Computed values

With GGA-PBEsol, we obtain for AlGaCo$_{2}$ [P4/mmm] an enthalpy of formation of -0.49 eV/atom.

Calculations on the (001) surface of HfTiO4 [C2/m] (7.2 Å film) with GGA-PBEsol yield an electron affinity of 4.07 eV.

With RPBE, we obtain for the (0001) face of 4H-Ag (4.8 Å thick) (remark: doubtful) a density of states within about 0.2 eV of the Fermi energy of 0.299 states/eV per atom.

With GGA-PBEsol, we obtain for the (110) face of Pt$_{5}$CoFe$_{4}$ [P4/mmm] (5.7 Å thick) a work function φ of 5.13 eV.

Calculations on a two-dimensional crystal of 3R-MoTe$_{2}$ (1L) with LDA yield an E$_{vac}$ − E$_{VBM}$ of 5.15 eV. Measurements on MoTe2 (P63/mmc) find an ionisation energy of 4.9 eV ((0001) face, photoemission).

With r²SCAN, we obtain for MnP-type WP [Pnma] a density of states within about 0.2 eV of the Fermi energy of 0.365 states/eV per atom.

With r2SCAN+rVV10, we obtain for MoWSSe$_{3}$ [P3m1] a computed largest spacing between adjacent energy levels near the Fermi level of 0.881 eV and a computed gap between the highest occupied and lowest unoccupied levels of 0.881 eV.

With GGA-PBEsol, we obtain for ScLuY$_{2}$O$_{6}$ [R3] (remark: doubtful: it includes the strain energy of another functional's geometry) an enthalpy of formation of -3.60 eV/atom.

Calculations on Cu$_{2}$TiZr [P4/mmm] with MACE-MPA-0 (machine-learned potential) yield a c$_{44}$ of 50.57 GPa and a ν$_{H}$ of 0.380.

Calculations on NbTaSrBa$_{3}$O$_{9}$ [P3m1] with LDA (remark: doubtful) yield an average electron effective mass of 0.86 m_e.

With GGA-PBE, we obtain for the (10-10) surface of CoFe [R-3m] (4.3 Å film) a net magnetization of 2.24 Bohr magnetons per atom.

With r²SCAN, we obtain for Cd$_{2}$Sc$_{2}$In$_{2}$O$_{7}$N [Cm] (closely spaced impurity pair) (remark: doubtful: it includes the strain energy of another functional's geometry) a pair interaction energy E$_{int}$ (negative values indicate attraction) of -1.358 eV.